Calculated properties

revPBE gives cubic Mg2VO4 [Fd-3m] (ferromagnetic (001) planes stacked antiferromagnetically) (remark: doubtful: it includes the strain energy of another functional's geometry) an energy relative to the ferromagnetic start of 29.69 meV per V atom. DFT (r2SCAN) predicts that ScVSn2 [Pmn21] (no spin) (remark: doubtful: it includes the strain energy of another functional's geometry) has an energy relative to the ferromagnetic start of 372.4 meV per V atom. DFT (LDA) predicts that orthorhombic Hf3VCN3 [Amm2] (non-spin-polarized) (remark: doubtful: it includes the strain energy of another functional's geometry) has an energy relative to the ferromagnetic start of -29.50 meV per V atom. DFT-PBEsol gives V3S4 [C2/m] (spins alternating (010) planes) (remark: doubtful: it includes the strain energy of another functional's geometry) an energy relative to the ferromagnetic start of -3.51 meV per V atom.